Simulation summary

tetragonal Sr$_4$Fe$_2$NiPtO$_{12}$ (#139) by PBE (remark: doubtful: the cell and its end members may not have kept one structure) -> mixing energy relative to Sr$_2$FeNiO$_6$ and Sr$_2$FePtO$_6$ in the P4/mmm structure -19.93 meV atom⁻¹